Calculated properties

LAK on r²SCAN geometries predicts that a Ga atom (neighbours O at 1.83, 1.87 and 1.87 Å; nearest metal Ga at 2.88 Å; 1.87 Å from the defect) with the most spin in its sphere at an O vacancy holding one H (charge 0; as H on metal; the missing O was bonded to 1 In and 2 Ga; nearest metals Ga at 1.6 Å, Ga at 1.9 Å, In at 2.5 Å, Zn at 3.3 Å and In at 3.5 Å) in In-Ga-Zn oxide (amorphous, 1:3:2 metal atomic ratio) (remark: a learned potential made the glass; it may ionize in a larger cell; this form is never the stable one in HSE06) has a s-orbital spin population in the atom's PAW sphere of 0.134 electrons, a p component of the local spin magnetization in the PAW sphere of 0.114 electrons and a d-orbital spin population in the atom's PAW sphere of 0.003 electrons. one-shot HSE06 on r²SCAN+rVV10 orbitals and geometries predicts that a free-standing α-Al₂O₃(0001) slab (corundum, R3̄c) with 8 cation layers (ε_∥ = +2% (biaxial), both faces clean, (hkl) in the 4.8 × 4.8 × 13.0 Å setting) (remark: not checked against measurements; the k-mesh can miss a band edge) has a mean IE of the two faces of 7.80 eV, an electron affinity χ (two-surface average) of 1.29 eV and a calculated band gap (counting any surface states) of 6.50 eV. ωB97M-V//ωB97X-D3(BJ) predicts that gaseous GeMe2F (name: fluorodimethylgermanium) has a r_rms of the orbital vacated on vertical ionisation of 1.7 Å. B2GP-PLYP-D3(BJ)//ωB97X-D3(BJ) gives gaseous ReBr4 (name: rhenium tetrabromide) (remark: not checked against measurements) a vertical ionization energy of 7.99 eV, an IE_ad of 7.58 eV, an EA_v of 2.66 eV, an adiabatic electron affinity of 3.31 eV and a vertical electron detachment energy of the anion of 4.13 eV. HSE06 (partly with r²SCAN force constants) + T-matrix and Boltzmann transport gives O at an interstitial site in wurtzite aluminum nitride (neutral defect, directionally averaged) (remark: the same calculation in r2SCAN missed its lab check) a lattice heat conductivity for 1 × 10¹⁷ defects per cubic centimetre at 300 K of 340 W/m·K, a lattice thermal conductivity at 300 K for a defect concentration of 1 × 10¹⁸ cm⁻³ of 335 W/m·K, a phonon contribution to the thermal conductivity at 300 K with 1 × 10¹⁹ defects per cm³ of 302 W/m·K, a phononic thermal conductivity at 300 K with 1 × 10²⁰ defects per cubic centimeter of 188 W/m·K and a phonon thermal conductivity at 300 K and a defect density of 1 × 10²¹ cm⁻³ of 73.5 W/m·K. CCSD(T)//ωB97X-D3(BJ) predicts that the gas-phase dissociation Hf(NMe2)(OH) → Hf(OH) + NMe2 (remark: not checked against measurements) has a D_0 of 3.98 eV. PBE0-D3(BJ)/SMD//B3LYP-D4 predicts that the aqueous cleavage of the Ge-Si bond of Ge(SiH3)(OH)2-SiH3 (a cluster model of SiGe) by HF with acetic acid (3 further explicit waters, etchant at 1 mol/L, its parts already together, associative path) (remark: this method missed its lab check) has a ΔG(separated reactants → reactant complex) at 25 °C of 19.4 kJ/mol, a free energy of activation from the separated reactants to the first transition state at 25 °C (Ge–F bond formation with 2 hydrogen transfers) of 71.9 kJ/mol, a relative Gibbs energy of the intermediate adduct (25 °C, separated reactants taken as zero) of 44.8 kJ/mol, a Gibbs free energy of TS2 (Ge–Si bond cleavage with H transfer) relative to the separated reactants at 25 °C of 139.8 kJ/mol and a product-complex free energy at 25 °C, referenced to the free reactants of -4.1 kJ/mol. r2SCAN meta-GGA predicts that an O atom (bonded to 4 In at 2.20 to 2.23 Å) in reduced-density amorphous InGaZnO₄ (ρ = 5.53 g cm⁻³) (melt-quench model no. 5, without defects) (remark: such values missed their lab check; a learned potential made the glass) has a ¹⁷O C_Q of -1.69 MHz and an EFG asymmetry parameter η of 0.81.